Computed values

crystal, space group, case, method, remark, energy of formation [eV/atom]
Al3As4Ga2Sb, "R3m, no. 160", -, SevenNet-0 (machine-learned potential), -, -0.38
KMnVO4, Pnma, -, PBE+U, -, -2.29
GeO4Si, "P-6m2, no. 187", -, r2SCAN+D3(BJ), -, -2.30
GeZn2O3, Cm, -, SevenNet-0 (machine-learned potential), -, -1.28
Li2Mn9O19, "C2/m, no. 12", -, PBE+U, -, -1.75
O8SiSn2Ti, "P-1, no. 2", -, BLYP, doubtful: it includes the strain energy of another functional's geometry, -2.09
Cd2S2SeZn, "Imm2, no. 44", -, PET-OMAD-S (machine-learned potential), -, -0.65
CHfO4, "Cc, no. 9", -, rSCAN, doubtful: it includes the strain energy of another functional's geometry, -2.35
NbV4GaSn2, I4/mcm, -, PBE, -, -0.04
TaNb3CP3, R3m, -, PBE, -, -0.60
Ba2HfO6Zr, "P4/mmm, no. 123", -, LAK, -, -3.72
HfZrGe2Se8, C222, -, r2SCAN, -, -0.64
AlCdInS4, -, 2D form, PBE+D3(BJ), doubtful: it includes the strain energy of another functional's geometry, -0.76
AuNiSe2, "Amm2, no. 38", -, PBEsol, doubtful, 0.09
Sr8V4O17, Imm2, -, PBE+U, -, -2.98
S4SnTi, "P-3m1, no. 164", -, rev-vdW-DF2, -, -0.96